Calculated properties

reaction Al(CH3)2Cl* → Al(CH3)Cl* + CH3* on Al-terminated RuAl(100) precovered with 2.5 acac per nm², 1.61 nm² cell, acac: acetylacetonate; harmonic transition-state theory on RPBE//rev-vdW-DF2 (remark: the saddle has no imaginary mode on a rigid slab; may be too fast, as any rise to the separated fragments isn't counted); log10 kf(200 °C) in s⁻¹: -0.8; log10 kf(300 °C) in s⁻¹: 1.4; log10 kf(400 °C) in s⁻¹: 2.9
*CH3C → *CH2C + *H over Ir(100); harmonic transition-state theory on optB88-vdW//rev-vdW-DF2 (remark: the same calculation in rev-vdW-DF2 missed its lab check on barriers); log10 kf(200 °C) in s⁻¹: 4.2; log10 kf(300 °C) in s⁻¹: 5.7; log10 kf(400 °C) in s⁻¹: 6.7; log10 kb (s⁻¹ per site, unit coverages) at 300 °C: 6.7
dissociation of Ru(acac)(CO)2* into Ru(CO)2* and acac* on the Ru(10-15) surface, acac: acetylacetonate; harmonic transition-state theory on r2SCAN+rVV10//rev-vdW-DF2 (remark: the same calculation in rev-vdW-DF2 missed its lab check on barriers; the barrier may be too low, as DFT didn't follow the whole path); log10 kf(200 °C) in s⁻¹: 8.4; log10 kf(300 °C) in s⁻¹: 9.2; log10 kf(400 °C) in s⁻¹: 9.7; log10 kb (s⁻¹ per site, unit coverages) at 300 °C: 4.7
reaction IrCl(CO)3* → IrCl(CO)2* + CO* on Si-terminated IrSi(011) (axes b < a < c) precovered with 10.2 H per nm², 1.57 nm² cell; harmonic transition-state theory on rev-vdW-DF2 (remark: this method missed its lab check on clean surfaces' barriers; the layer rearranges into a higher form than its reference, and a lower one may exist; may be too fast, as any rise to the separated fragments isn't counted); log10 kf(200 °C) in s⁻¹: 12.3; log10 kf(300 °C) in s⁻¹: 12.4; log10 kf(400 °C) in s⁻¹: 12.4; log10(reaction probability per collision from the gas) at 300 °C, site blocking by the layer ignored: 0.0
reaction MoH2Cp2* → MoH2(Cp)* + (Cp)* on Mo(110) precovered with 11.4 NH per nm², 1.75 nm² cell; harmonic transition-state theory on optB88-vdW//rev-vdW-DF2 (remark: the same calculation in rev-vdW-DF2 missed its lab check on clean surfaces' barriers; it may split as it lands; may be too fast, as any rise to the separated fragments isn't counted); log10 kf(200 °C) in s⁻¹: -7.2; log10 kf(300 °C) in s⁻¹: -3.8; log10 kf(400 °C) in s⁻¹: -1.3
the reaction SiH2Cl2* → SiHCl2* + H* on Ru/Si-terminated CsCl-type RuSi(110) precovered with 16.5 Ru per nm², 0.97 nm² cell; harmonic transition-state theory on RPBE//rev-vdW-DF2 (remark: the program warned about an electronic state; an adsorbed state may be short-lived; it may split as it lands; the surface itself rearranges; no saddle was found on the path; further bonds break past the saddle; the reactant is unbound in this method, so this means little); log10 kf(200 °C) in s⁻¹: 13.0; log10 kf(300 °C) in s⁻¹: 13.1; log10 kf(400 °C) in s⁻¹: 13.1
SiH3CH3* scission to SiH2CH3* + H* on Si-terminated RhSi (011) (MnP structure type, axis convention b < a < c) precovered by 20.2 Rh nm⁻², 1.58 nm² cell; harmonic transition-state theory on r2SCAN+rVV10//rev-vdW-DF2 (remark: the same calculation in rev-vdW-DF2 missed its lab check on clean surfaces' barriers; it may split as it lands; the saddle has no imaginary mode on a rigid slab; the saddle is mainly another motion than the bond's breaking; further bonds break past the saddle); log10 kf(200 °C) in s⁻¹: 12.5; log10 kf(300 °C) in s⁻¹: 12.4; log10 kf(400 °C) in s⁻¹: 12.4
the reaction AlI* → Al* + I* on Al/Cu-terminated θ-CuAl2(101); harmonic transition-state theory on rev-vdW-DF2 (remark: this method missed its lab check on barriers); log10 kf(200 °C) in s⁻¹: 10.0; log10 kf(300 °C) in s⁻¹: 10.4; log10 kf(400 °C) in s⁻¹: 10.6; log10 kb (s⁻¹ per site, unit coverages) at 300 °C: 8.8; log10 of the reactive uptake coefficient per gas-surface collision at T = 300 °C: 0.0